Simulation summary

* Sn3GeTe4(11-20) surface (R3m), terminated by a half layer of Sn2Te2 over SnGeTe2, from the bulk band edges: HSE06 electron affinity 3.79 eV
* SrRhTeO6 (P312), (10-10) surface, ending in half a plane of SrO2 over Rh, from the bulk band edges: HSE06 electron affinity 4.40 eV